{"compound": "bare Ru(0001)", "system": "(1-ethyl-1,4-cyclohexadiene)(ethylbenzene)ruthenium adsorbed on a full inhibitor layer of acetylacetone (enol) (bound by Hacac → C5H7O2* + ½ H2; 2.5 per nm²), 1.57 nm² cell, gas at 10 Pa", "method": "transition-state theory on optB88-vdW//r²SCAN+rVV10", "remark": "not checked against measurements; with estimated vibrations", "log10 of the equilibrium fractional coverage by the intact molecule, ignoring reactions (250 °C)": -4.1}
{"compound": "ZrO₂:Ti (Pca2₁, Ti on 6.25% of cation sites)", "system": "(001) film, +3% biaxial strain, one Zr₃₀Ti₂O₆₄ SQS", "method": "LDA", "remark": "not checked against measurements", "mean static permittivity (at fixed strain)": 30.2, "static permittivity normal to the film (at fixed strain)": 31.1, "mean optical permittivity": 5.59, "static permittivity along the long axis a (at fixed strain)": 23.7, "static permittivity along b (at fixed strain)": 35.9, "static permittivity along the polar axis c (at fixed strain)": 31.1}
{"compound": "wurtzite AlN", "space_group": "P6₃mc", "system": "substitutional Ce on the Al site, q = +1, defect density 1×10²⁰ cm⁻³, without phonon-carrier scattering, orientational average", "method": "PBEsol (partly with r²SCAN force constants) + T-matrix and Boltzmann transport", "remark": "the same calculation in r2SCAN missed its lab check on dopants that give free carriers; the defect's scattering is probably a little low", "reduction of the lattice thermal conductivity at 300 K [%]": 68, "added thermal resistivity at 300 K [m K/kW]": 6.8}
{"compound": "pristine molybdenum (110) substrate", "system": "N atom (bonded to 3 F, and to Mo of the surface) of intact adsorbed NF3, adsorbate coverage of 0.89 per nm²", "method": "PBEsol ΔSCF on r²SCAN+rVV10 geometries", "remark": "not checked against measurements; at best metastable, as a reacted form is lower", "core-level N 1s binding-energy shift (relative to N bonded to 3 F in gaseous NF3, after adding the adsorbate-free surface's work function) [eV]": -4.76}
{"compound": "Ti in place of one N atom in the top plane of the N-terminated ε-TaN(10-11) surface", "system": "Ti shifts off the site during geometry optimization", "method": "r²SCAN+rVV10 on rescaled rev-vdW-DF2 geometries", "remark": "the same calculation in rev-vdW-DF2 missed its lab check on pure metals; magnetic, but relaxed without spin; reference state: metastable, as a structure with a displaced host atom lies over 1 eV lower", "segregation energy (from the like site 4.8 Å deep, negative if this site is favored) [eV]": -6.09}
{"compound": "aluminum (110) surface, bare before adsorption, with 4.4 × 10¹⁴ N atoms/cm² adsorbed", "system": "A = 0.90 nm² per surface cell", "method": "r²SCAN+rVV10", "remark": "a rebuilt layer, which a real surface needn't reach", "mean Bader charge before the modification (surface Al bonded to 1 N of the added atoms) [e]": 0.02, "mean length of the intact back bonds to Al before the modification (surface Al bonded to 1 N of the added atoms) [Å]": 2.812, "mean length of the intact back bonds to Al after the modification (surface Al bonded to 1 N of the added atoms) [Å]": 2.871}
{"compound": "interstitial H in amorphous InGaZnO4 of low density (5.53 g/cm³)", "system": "mean over O sites bonded to 2 In + 2 Zn", "method": "r²SCAN", "remark": "a learned potential made the glass; not checked against measurements", "energy relative to the average O site (charge +1) [eV]": -0.04}
{"compound": "amorphous In-Ga-Zn-O (In:Ga:Zn = 1:1:4)", "system": "O atom (of a hydroxyl; neighbours Zn at 2.03 Å (which has 4 O), Zn at 2.05 Å (4 O), Zn at 2.10 Å (4 O); H at 1.003 Å; 1.0 Å from the defect) at interstitial H (charge -1; as a hydroxyl; nearest metals Zn at 2.5 Å, Zn at 2.5 Å, Zn at 2.5 Å, Zn at 2.6 Å and Zn at 3.1 Å)", "method": "HSE06 on r²SCAN geometries", "remark": "such values missed their lab check; a learned potential made the glass; metals trap two of the electrons, and in HSE06 such forms are almost never as stable as charge +1", "quadrupole coupling C_Q of ¹⁷O [MHz]": -4.02, "field-gradient asymmetry η": 0.47}
{"compound": "amorphous In-Ga-Zn-O (In:Ga:Zn = 2:1:1)", "system": "O atom (bonded to 2 In and 1 Ga; 3.12 Å from the defect) at an O vacancy (charge 0; the missing O was bonded to 3 In and 1 Ga; nearest metals In at 1.8 Å, Ga at 1.9 Å, In at 2.6 Å, In at 3.4 Å and In at 3.6 Å)", "method": "r²SCAN", "remark": "not checked against measurements; a learned potential made the glass; with the core hole its sign may differ", "initial-state O 1s binding-energy shift (relative to its element's mean in the defect-free film) [eV]": -0.26, "initial-state O 1s binding-energy shift (relative to the same atom without the defect) [eV]": -0.11}
{"compound": "isolated neutral Ni–Kr diatomic system", "system": "pair energy minus the sum of the isolated-atom energies, lowest state found", "method": "scalar-relativistic PBE0", "remark": "not checked against measurements", "interaction energy (0.25 Å apart) [eV]": 10276.3, "interaction energy (0.3 Å apart) [eV]": 6790.6, "interaction energy (0.35 Å apart) [eV]": 4484.2, "interaction energy (0.4 Å apart) [eV]": 3085.4, "interaction energy (0.45 Å apart) [eV]": 2212.4, "interaction energy (0.5 Å apart) [eV]": 1619.0}
{"compound": "gaseous ruthenium tetroxide (RuO4)", "system": "O atom (bonded to Ru; one of 4 alike), isolated molecule", "method": "r²SCAN+rVV10", "bond length O-Ru [Å]": 1.68}
{"compound": "biaxially strained (+1.5%) clean Si(001)-(2×1)", "system": "reaction Te (adatom) + Si (top layer) → Te (top layer) + Si (adatom) (an adatom's exchange into the top layer), lateral cell area of 2.44 nm²", "method": "RPBE//r²SCAN+rVV10", "remark": "not checked against measurements; a bare dimer is flat rather than buckled in some state; a lower path may exist; a structure isn't fully relaxed; on this stretched face a flat dimer may be lower", "activation barrier [eV]": 2.28, "reverse barrier [eV]": 1.40}
{"compound": "isolated neutral In–Ba diatomic system", "system": "pair energy minus the sum of the isolated-atom energies, lowest state found", "method": "scalar-relativistic CCSD(T)", "remark": "not checked against measurements", "interaction energy (0.45 Å apart) [eV]": 4953.2, "interaction energy (0.5 Å apart) [eV]": 3654.0, "interaction energy (0.6 Å apart) [eV]": 2041.2, "interaction energy (0.7 Å apart) [eV]": 1208.5, "interaction energy (0.8 Å apart) [eV]": 765.2, "interaction energy (0.9 Å apart) [eV]": 485.2}
{"compound": "an isolated pair of neutral Ar and Sn atoms", "system": "lowest electronic state found, relative to the separate atoms", "method": "scalar-relativistic LDA", "remark": "not checked against measurements", "interaction energy (0.6 Å apart) [eV]": 951.1, "interaction energy (0.7 Å apart) [eV]": 562.6, "interaction energy (0.8 Å apart) [eV]": 343.9, "interaction energy (0.9 Å apart) [eV]": 220.8, "interaction energy (1 Å apart) [eV]": 147.4, "interaction energy (1.1 Å apart) [eV]": 100.7}
{"compound": "low-cristobalite SiO₂(101) (single-silanol coverage: 4.9 nm⁻²)", "system": "band of the O-H stretch of weakly hydrogen-bonded OH bonded to Si (the lower in wavenumber of 2 such; one mode per cell) at the reacting site after the step O-H* + HfCl4 → O-HfCl3* + HCl, A_cell = 1.6 nm²", "method": "r²SCAN+rVV10", "remark": "such values missed their lab check in r2SCAN+rVV10; the product may have lower forms", "harmonic wavenumber [cm-1]": 3634, "harmonic wavenumber with D in place of H [cm-1]": 2647}
{"compound": "aqueous oxidation of the Si-C bond of SiF3-CH3 (a cluster model of a low-k organosilicate) by peracetic acid", "system": "3 extra explicit H2O, [etchant] = 1 M, multistep oxidation pathway", "method": "r²SCAN-D4/SMD//B3LYP-D4", "remark": "this method missed its lab check", "Gibbs energy of the reactant complex relative to the separated reactants (25 °C) [kJ/mol]": 23.8, "Gibbs energy of the first transition state relative to the separated reactants (2 Si-O bonds form and H transfer, 25 °C) [kJ/mol]": 75.0, "Gibbs energy of the intermediate relative to the separated reactants (adduct, 25 °C) [kJ/mol]": 44.9, "Gibbs energy of the second transition state relative to the separated reactants (C-O forms, Si-C breaks and O-O breaks, 25 °C) [kJ/mol]": 76.5, "Gibbs energy of the product complex relative to the separated reactants (25 °C) [kJ/mol]": -306.9}